Computed values

SnGe6Si [P3m1]
functional: GFN1-xTB (tight binding)
lowest zone-center optical phonon frequency (negative if imaginary): 32.21 cm^-1